First-principles data

- Mo2Tc2C3 (P63/mmc): r2SCAN formation energy from the elements -0.1 eV atom⁻¹
- BiPb (No. 63): r2SCAN+rVV10 formation energy from the elements 0.1 eV atom⁻¹
- Ba3Th2Ge3 (P63/mcm): r2SCAN+rVV10 formation energy from the elements -0.5 eV atom⁻¹
- VNbO₅ (No. 85): r2SCAN formation energy from the elements -2.7 eV atom⁻¹